DFT results

With r²SCAN+rVV10, we obtain for C2H4N8O2Zn (space group C2/c, no. 15) a mean atoms-in-molecules (AIM) charge on Zn of 1.40 e, a mean atoms-in-molecules (AIM) charge on C of 1.08 e, a mean atoms-in-molecules (AIM) charge on O of -1.27 e, a mean atoms-in-molecules (AIM) charge on N of -0.45 e and a mean atoms-in-molecules (AIM) charge on H of 0.64 e.

With r²SCAN+U+rVV10, we obtain for the chromium oxide Cr2O5 (space group Cmcm, no. 63) a mean atoms-in-molecules (AIM) charge on Cr of 2.14 e and a mean atoms-in-molecules (AIM) charge on O of -0.86 e.